DFT results

Crystal & Case & Functional & Remark & Result \\
\hline
gallium zinc oxide (amorphous, 5 Ga per 1 Zn) & Ga atom (bonded to 4 O at 1.81 to 1.86 Å) (the lower in coupling of 2 such), undefected host, quenched structure no. 5 & r²SCAN with semicore states & such values missed their lab check; a learned potential made the glass & ⁷¹Ga quadrupole coupling C_Q (eQV_zz/h) -11.9 MHz \\
amorphous Ga-Zn oxide (Ga:Zn = 1:1) & Ga atom (bonded to 4 O; 3.73 Å from the defect) at an O vacancy (charge +2; the missing O was bonded to 2 Ga and 1 Zn; nearest metals Zn at 2.1 Å, Ga at 2.1 Å, Ga at 2.5 Å, Ga at 3.1 Å and Ga at 3.7 Å) & HSE06 on r²SCAN geometries & such values missed their lab check; a learned potential made the glass; includes a lasting rearrangement of the glass & ⁷¹Ga quadrupole coupling C_Q (eQV_zz/h) -14.7 MHz \\
indium gallium oxide (amorphous, 1 In per 2 Ga) & Ga atom (bonded to 6 O; 3.73 Å from the defect) at an O vacancy (charge 0; the missing O was bonded to 1 In and 2 Ga; nearest metals Ga at 1.6 Å, In at 1.7 Å, Ga at 1.9 Å, Ga at 3.0 Å and Ga at 3.4 Å) & r²SCAN & such values missed their lab check; a learned potential made the glass & ⁷¹Ga quadrupole coupling C_Q (eQV_zz/h) 6.7 MHz; electric field gradient asymmetry parameter 0.81 \\
amorphous In-Ga oxide (In:Ga = 1:5) & Ga atom (bonded to 4 O; 3.34 Å from the defect) at an O vacancy (charge +2; the missing O was bonded to 1 In and 2 Ga; nearest metals Ga at 2.2 Å, In at 2.3 Å, Ga at 2.7 Å, Ga at 2.9 Å and Ga at 3.3 Å) & r²SCAN & such values missed their lab check; a learned potential made the glass & ⁷¹Ga quadrupole coupling C_Q (eQV_zz/h) 10.9 MHz; electric field gradient asymmetry parameter 0.85 \\
amorphous Ga-Zn oxide (Ga:Zn = 2:1) & Ga atom (bonded to 4 O; 3.34 Å from the defect) at an O vacancy holding one H (charge -1; as H on metal; the missing O was bonded to 2 Ga and 2 Zn; nearest metals Ga at 1.6 Å, Ga at 2.1 Å, Zn at 2.4 Å, Zn at 3.3 Å and Zn at 3.4 Å) & r²SCAN & such values missed their lab check; a learned potential made the glass; metals trap two of the electrons; includes a lasting rearrangement of the glass & ⁷¹Ga quadrupole coupling C_Q (eQV_zz/h) 12.4 MHz; electric field gradient asymmetry parameter 0.38 \\
am-Ga2O3 & Ga atom (bonded to 5 O; 3.53 Å from the defect) at interstitial H (charge -1; as H on metal; nearest metals Ga at 1.7 Å, Ga at 1.9 Å, Ga at 2.8 Å, Ga at 3.2 Å and Ga at 3.3 Å) & HSE06 on r²SCAN geometries & such values missed their lab check; a learned potential made the glass; usually not the lowest form at this charge & ⁷¹Ga quadrupole coupling C_Q (eQV_zz/h) -26.5 MHz \\
amorphous In-Ga-Zn oxide (In:Ga:Zn = 1:4:1) & Ga atom (bonded to 5 O at 1.87 to 2.09 Å), defect-free, quenched sample 8 & LAK on r²SCAN geometries & such values missed their lab check; a learned potential made the glass & ⁷¹Ga quadrupole coupling C_Q (eQV_zz/h) -11.4 MHz \\